DFT (r2SCAN) run on Zr4Cr in I4/m finished: DOS at EF = 1.23 per eV per atom
DFT (r2SCAN) run on La2Ir3GaGe4 in P-4m2 finished: DOS at EF = 0.57 per eV per atom